Simulation summary

[PBEsol+SOC] CaPtAgGe₂ (I-4m2, tetragonal): D(E) averaged from about 0.2 eV below to about 0.2 eV above EF = 0.462 states/eV per atom
[TASK] Sr₂NiCuSb₂ (P-6m2, hexagonal), +1.2% biaxial strain in the (0001) plane: D(E) averaged from about 0.2 eV below to about 0.2 eV above EF = 0.569 states/eV per atom
[r2SCAN+D3(BJ)+SOC] HfZnBi (I4/mmm, tetragonal): D(E) averaged from about 0.2 eV below to about 0.2 eV above EF = 0.455 states/eV per atom
[r2SCAN+SOC] V3Mo2 (R-3m): D(E) averaged from about 0.2 eV below to about 0.2 eV above EF = 0.816 states/eV per atom
[r2SCAN-L] TiPtSi (P63mc): D(E) averaged from about 0.2 eV below to about 0.2 eV above EF = 0.340 states/eV per atom
[revTPSS] MoRu₅Al₄ (P4/mmm, tetragonal): D(E) averaged from about 0.2 eV below to about 0.2 eV above EF = 0.743 states/eV per atom
[SG4] Ti₂Rh (I4/mmm, tetragonal) (remark: doubtful: the average over energy may be far from the value at the Fermi level itself, and can even change the other way): D(E) averaged from about 0.2 eV below to about 0.2 eV above EF = 0.473 states/eV per atom
[HSE06] hafnium indium carbide MAX phase (P6₃/mmc, hexagonal), at 8 GPa: D(E) averaged from about 0.2 eV below to about 0.2 eV above EF = 0.197 states/eV per atom
[HISS] SrCaIr₄Ge₄ (Cmmm, orthorhombic), +1.5% biaxial strain in the (001) plane: D(E) averaged from about 0.2 eV below to about 0.2 eV above EF = 0.199 states/eV per atom, strain energy Es = 6.762 meV/atom, average in-plane stress (σxx + σyy)/2 (tensile > 0) = 3.848 GPa
[r2SCAN+D3(BJ)+SOC] Hf₂TiSe₃Te₃ (P3m1, trigonal), +1.5% uniaxial strain along [11-20]: D(E) averaged from about 0.2 eV below to about 0.2 eV above EF = 0.227 states/eV per atom
[HSEsol] SrGa₆ (P4/mmm, tetragonal): D(E) averaged from about 0.2 eV below to about 0.2 eV above EF = 0.272 states/eV per atom
[HSE03] Cs2MnI5Br (I4mm): D(E) averaged from about 0.2 eV below to about 0.2 eV above EF = 0.182 states/eV per atom, spin polarisation of the electronic states near the Fermi level = 53.80 %, highest spin moment of any atom = 3.953 μB
[PBEsol] Ti₂AlN (R3m, rhombohedral): D(E) averaged from about 0.2 eV below to about 0.2 eV above EF = 0.464 states/eV per atom, average electron speed at the Fermi level = 3.513 10⁵ m/s, directionally averaged bare plasma frequency = 3.719 eV, ωp (basal plane) = 4.095 eV, Drude plasma frequency for light polarized along c = 2.823 eV, direction-averaged resistivity scaling figure of merit (ρ0λ) = 14.33 10⁻¹⁶ Ω m²
[HISS] Nb₄CN (I-4m2, tetragonal): D(E) averaged from about 0.2 eV below to about 0.2 eV above EF = 0.606 states/eV per atom
[TM] TaSi (I4₁md, tetragonal): D(E) averaged from about 0.2 eV below to about 0.2 eV above EF = 0.836 states/eV per atom, average electron speed at the Fermi level = 2.418 10⁵ m/s
[HSE12] Nb₃W₂Mo₄ (P-3m1, trigonal) (remark: doubtful): D(E) averaged from about 0.2 eV below to about 0.2 eV above EF = 0.371 states/eV per atom
[r2SCAN] hcp Ru (P63/mmc), +1.5% uniaxial strain along [11-20]: D(E) averaged from about 0.2 eV below to about 0.2 eV above EF = 0.780 states/eV per atom, average electron speed at the Fermi level = 6.687 10⁵ m/s, strain energy Es = 4.672 meV/atom, axial stress under uniaxial loading (tensile positive) = 7.283 GPa
[optB88-vdW] HgHfPd (P4/nmm, tetragonal): D(E) averaged from about 0.2 eV below to about 0.2 eV above EF = 0.499 states/eV per atom
[r2SCAN] C11b Ti₂Pd, -2.25% uniaxial strain along [100], other dimensions held: D(E) averaged from about 0.2 eV below to about 0.2 eV above EF = 0.588 states/eV per atom, average electron speed at the Fermi level = 4.403 10⁵ m/s, strain energy Es = 6.427 meV/atom, axial stress under uniaxial loading (tensile positive) = -5.861 GPa
[PBEsol] TiCu2Zn (Fm-3m): D(E) averaged from about 0.2 eV below to about 0.2 eV above EF = 0.425 states/eV per atom, average electron speed at the Fermi level = 4.340 10⁵ m/s, directionally averaged bare plasma frequency = 4.164 eV, direction-averaged resistivity scaling figure of merit (ρ0λ) = 13.56 10⁻¹⁶ Ω m²
[PBEsol] MnP-type nickel monosilicide, -3% uniaxial strain along [001]: D(E) averaged from about 0.2 eV below to about 0.2 eV above EF = 0.227 states/eV per atom, strain energy Es = 4.863 meV/atom, axial stress under uniaxial loading (tensile positive) = -4.431 GPa
[r2SCAN-L] TiPtCu₄ (F-43m, cubic): D(E) averaged from about 0.2 eV below to about 0.2 eV above EF = 0.420 states/eV per atom
[WC] Hf₂CSb (P6₃/mmc, hexagonal): D(E) averaged from about 0.2 eV below to about 0.2 eV above EF = 0.455 states/eV per atom
[HSE06] Sc4As3Sb (Cmmm): D(E) averaged from about 0.2 eV below to about 0.2 eV above EF = 0.087 states/eV per atom
[rSCAN] V₂Rh (Fd-3m, cubic), on the lattice of Fe2Rh: D(E) averaged from about 0.2 eV below to about 0.2 eV above EF = 0.489 states/eV per atom
[PBEsol] IrGe₂ (P6/mmm, hexagonal): D(E) averaged from about 0.2 eV below to about 0.2 eV above EF = 0.826 states/eV per atom, ΔE relative to Fm-3m = 759.9 meV/atom
[LDA (VWN)] NbAl₂Mn₃ (P4/mmm, tetragonal), on the lattice of HfAl2Mn3: D(E) averaged from about 0.2 eV below to about 0.2 eV above EF = 1.182 states/eV per atom, spin polarisation of the electronic states near the Fermi level = -53.69 %
[HSE06] LaZrCo2 (P4/mmm): D(E) averaged from about 0.2 eV below to about 0.2 eV above EF = 0.583 states/eV per atom, G_Hill = 37.93 GPa, E_VRH = 101.9 GPa, C11 = 173.3 GPa, C12 = 72.46 GPa, C13 = 68.45 GPa
[vdW-DF-cx] NbWAl (Imma): D(E) averaged from about 0.2 eV below to about 0.2 eV above EF = 0.654 states/eV per atom
[SOGGA] ThCr2Si2-type SrCo₂Si₂ (I4/mmm, tetragonal), -1% biaxial strain in the (001) plane: D(E) averaged from about 0.2 eV below to about 0.2 eV above EF = 0.407 states/eV per atom, strain energy Es = 2.206 meV/atom, average in-plane stress (σxx + σyy)/2 (tensile > 0) = -2.250 GPa
[LDA] NbNi₂ (Cmcm, orthorhombic): D(E) averaged from about 0.2 eV below to about 0.2 eV above EF = 0.727 states/eV per atom
[PBEsol+SOC] LaAl₂Si₂ (P-3m1, trigonal), +3% biaxial strain in the (0001) plane: D(E) averaged from about 0.2 eV below to about 0.2 eV above EF = 0.382 states/eV per atom